When an O vacancy with one H 3.1 Å away (charge 0; as a hydroxyl; the missing O was bonded to 1 In and 2 Ga; the metals nearest to the vacant site are Ga at 1.5 Å, Ga at 1.5 Å, Ga at 3.0 Å, In at 3.0 Å and In at 3.4 Å) in amorphous In-Ga mixed oxide with a molar In-to-Ga ratio of 1:5 is calculated with LAK on r²SCAN geometries (remark: not checked against measurements; a learned potential made the glass; this form is never the stable one in HSE06), the rms width of the whole ESR spectrum from In, Ga and H hyperfine coupling is 159.8 mT, the rms width of the whole ESR spectrum from In, Ga and H hyperfine coupling with the dominant nucleus omitted is 23.9 mT and the normalized participation ratio of the spin density (~180-atom cell) is 0.021.

We ran HSE06 on r²SCAN geometries on an O vacancy with one H 3.7 Å away (charge 0; as H on metal; the missing O was bonded to 3 Ga; the metals nearest to the vacant site are Ga at 1.5 Å, Zn at 2.1 Å, Ga at 2.6 Å, Ga at 3.1 Å and In at 4.0 Å) in amorphous In-Ga-Zn-O (In:Ga:Zn = 1:4:1) (remark: not checked against measurements; a learned potential made the glass; this form is never the stable one in HSE06) and found that its rms width of the whole ESR spectrum from In, Ga and H hyperfine coupling is 51.6 mT, its rms width of the whole ESR spectrum from In, Ga and H hyperfine coupling with the dominant nucleus omitted is 5.4 mT and its normalized participation ratio of the spin density (~170-atom cell) is 0.035.

When an O vacancy holding one H (charge 0; as H on metal; the missing O was bonded to 2 In and 1 Zn; nearest metals In at 2.0 Å, In at 2.0 Å, Zn at 2.2 Å, Ga at 2.9 Å and Ga at 3.0 Å) in amorphous-phase InGaZnO4 is calculated with r²SCAN (remark: not checked against measurements; a learned potential made the glass; it may ionize in a larger cell; this form is never the stable one in HSE06), the rms width of the whole ESR spectrum from In, Ga and H hyperfine coupling is 297.5 mT, the rms width of the whole ESR spectrum from In, Ga and H hyperfine coupling with the dominant nucleus omitted is 142.7 mT and the normalized participation ratio of the spin density (~170-atom cell) is 0.059.